Calculated properties

With DFT (PBEsol), we obtain for Ta₃Nb₃W₄Mo₄ in Amm2, #38 (ordered, space group Amm2, 33% unlike pairs) a density of states within about 0.4 eV of the Fermi level of 0.621 states/eV per atom and an energy relative to the Cmmm order of -0.986 meV/atom. Calculations on Rb₂MgCl₂Br₂ in I4/mmm, #139 with DFT (PBEsol) (remark: without LO-TO splitting) yield a highest zone-center phonon of 266 cm-1. Calculations on a 2D slab of Ge₂Bi₂S₅ (same cell size and shape as Ge₂Bi₂Se₅) with hybrid DFT (HSE06) yield an ionization potential of 6.32 eV. With DFT (PBEsol), we obtain for Sr₂Mg₂ZnAu₃Al₄ in Cm, #8 (same cell size and shape as Sr₂Mg₂ZnAu₃Ga₄) (remark: doubtful) a density of states within about 0.4 eV of the Fermi level of 0.379 states/eV per atom.